Simulation summary

With DFT-LDA, we obtain for Zn_{Ge} in Mg₂Co₂Ge [C2/m, monoclinic] (1 of 6 replaced) (remark: doubtful) a net spin moment of the cell of 0.000 μB and a largest spin moment on one atom of 0.000 μB.

With r2SCAN meta-GGA, we obtain for NiFe₂Se₄ [C2/m, monoclinic] (remark: doubtful) a formation energy of -0.29 eV/atom.

In the lab, KTaO3 (Pm-3m) shows a refractive index of 2.24 (cubic perovskite, at 633 nm, 298 K). Calculations on KTaO3 [Pm-3m] with revTPSS yield an onset of strong absorption (10 per μm) of 2.989 eV, a reflectance at 589 nm of 18.78 %, a refractive index at 589 nm of 2.530, an extinction coefficient at 589 nm of 0.000, a refractive index at 193 nm of 0.794 and an extinction coefficient at 193 nm of 1.463.

With r2SCAN meta-GGA, we obtain for the (11-20) surface of Na3LaCl6 [R-3] (10.5 Å film) an ionization potential of 7.14 eV.